With ωB97X-D3(BJ), we obtain for gaseous Ti(C5Me5)(OMe)2⁻ (singlet, anion of: dimethoxo(pentamethylcyclopentadienyl)titanium) (remark: a ground state's spin is unsure; more diffuse functions might bind the anion more; the ion is at best metastable) a Ti partial atomic charge (Hirshfeld) of 0.22 e, a Hirshfeld charge on the pentamethylcyclopentadienyl ligand of -0.50 e and a Hirshfeld charge on each methoxy ligand of -0.36 e. Calculations on gaseous Ti(NH2)3⁻ (singlet, anion of: triamidotitanium) with ωB97X-D3(BJ) (remark: a ground state's spin is unsure; more diffuse functions might bind the anion more; the ion is at best metastable) yield a Ti partial atomic charge (Hirshfeld) of 0.04 e, a min. Hirshfeld charge, single NH2 ligand of -0.36 e and a most positive Hirshfeld fragment charge of an amido ligand of -0.33 e. Calculations on gaseous TiMeCl3⁻ (doublet, anion of: trichloro(methyl)titanium) with ωB97X-D3(BJ) yield a Ti partial atomic charge (Hirshfeld) of 0.28 e, a total Hirshfeld charge of the methyl group of -0.27 e, a Hirshfeld charge on each Cl atom of -0.34 e, a Hirshfeld spin density on Ti of 0.91, a sum of Hirshfeld atomic spin populations over the methyl ligand of 0.01 and a Hirshfeld atomic spin population of each Cl of 0.03.